Computed values

[DFT-PBE] TlCl (thallous chloride) [Cmcm], Pb-for-Tl substitution (Pb_{Tl}), under -0.5% of biaxial strain in the (100) plane, 8.33% Pb: theoretical width of the largest electronic gap close to EF = 2.148 eV, theoretical ε(lowest unoccupied) − ε(highest occupied) = 0.000 eV; vs measured: undoped TlCl (Pm-3m): band gap = 3.22 eV (indirect)
[DFT-HSE06] ordered Sn0.75Ge0.25O2 [Immm], N-for-O substitution (N_{O}) (site 3 of 3), 1 in 16: theoretical width of the largest electronic gap close to EF = 2.795 eV, theoretical ε(lowest unoccupied) − ε(highest occupied) = 2.795 eV, max. atomic spin moment ms = 0.621 Bohr magnetons
[PBE0] Al2GaInSe6 [P1], Ti-for-Al substitution (Ti_{Al}) (site 1 of 2), 25% Ti (remark: doubtful: the step to a band edge, which was taken from another method's bands, may not hold here): theoretical width of the largest electronic gap close to EF = 2.651 eV, theoretical ε(lowest unoccupied) − ε(highest occupied) = 2.651 eV
[DFT-r2SCAN] ordered AlSe0.5S0.5, Bi-for-S substitution (Bi_{S}) in a sheet, 1 in 8: theoretical width of the largest electronic gap close to EF = 1.141 eV, theoretical ε(lowest unoccupied) − ε(highest occupied) = 0.739 eV